First-principles data

compound; space group; case; theory; remark; E_f [eV]
NbWC2; P-6m2; V_Nb^{0}, 32-atom cell, μ_i = μ_i(pure element); PBEsol; -; 4.42
ordered Mg0.5Zn0.5O; P3m1; Zn_Mg^{0}, -1.5% biaxial (0001) strain, 36-atom supercell, elemental reference states; PBEsol; -; 2.41
ordered Cd0.8Zn0.2Te; Cm; V_Te^{0} (site 1 of 5), 30-atom cell, μ_i = μ_i(pure element); PBEsol+D3; doubtful: it includes the strain energy of another functional's geometry; 2.87
HfZrN2; P4/nmm; neutral Zr vacancy, 32-atom cell, from the pure elements; PBEsol; -; 3.10
beta-GaAlO3; C2/m; neutral O vacancy (next to 2 Al and 1 Ga), 30-atom cell, from the pure elements; PBE; -; 5.85
ordered PbS0.25Se0.25Te0.5; Pmm2; V_Pb^{0} (site 3 of 4), 32-atom cell, μ_i = μ_i(pure element); r2SCAN; -; 2.40
WSiC2; R3m; V_C^{0} (3-fold site), 28-atom cell, μ_i = μ_i(pure element); PBE; doubtful: it includes the strain energy of another functional's geometry; 1.10
Ge3N4; I-43d; neutral Ge interstitial, 28-atom cell, Ge-rich; MACE-MPA-0 (machine-learned potential); -; 6.93